DFT results

When (Ca, Hf) co-substituted perovskite SrTiO3 (6 Ca on Sr sites and 6 Hf on Ti sites per 8 formula units) (single quasi-random supercell, zero stress) is calculated with PBEsol (remark: not checked against measurements; the perovskite cell's tilts and polarity may come from its cation order), the formation energy relative to 0.25 perovskite SrTiO3 + 0.75 perovskite CaHfO3 is 94.7 meV per formula unit.
When the reaction Ga(CH3)2* → GaCH3* + CH3* (decomposition of an adsorbed fragment; the group's CH3 moves to a surface Ga atom that is bonded to its site, and its Ga atom bonds to a surface Ga atom that is bonded to its site) at two bonded surface atoms (Ga-CH3 and P-Ga(CH3)2) on otherwise clean GaP(110) (1.25 nm² cell) is calculated with transition-state theory on rev-vdW-DF2//r²SCAN+rVV10 (remark: r2SCAN+rVV10 missed its lab check on barriers), the log10 of the first-order rate constant for barrier crossing in 1/s at 400 °C is 8.0, the log10 of the first-order rate constant for barrier crossing in 1/s at 550 °C is 8.8 and the log10 of the first-order rate constant for barrier crossing in 1/s at 700 °C is 9.3.
When N2H4 on F-precovered Ru(0001) (11.8 F/nm²) (in-plane cell area 1.02 nm²) is calculated with rev-vdW-DF2, the shortest N–Ru bond length between adsorbate and surface is 2.15 angstrom, the max. N-H bond length (adsorbate) is 1.04 angstrom and the d(N–N) in the adsorbate is 1.46 angstrom.
We ran r²SCAN-D4//ωB97X-D3(BJ) on the reactant complex of the gas-phase ligand exchange Mo((CH3)3CN)2(N(CH3)2)2 + SiH2Cl2 → MoH((CH3)3CN)2(N(CH3)2) + SiHCl2N(CH3)2 (spin multiplicity 1) (remark: not checked against measurements) and found that its ΔH(298 K) relative to separated reactants is -26.6 kJ mol⁻¹.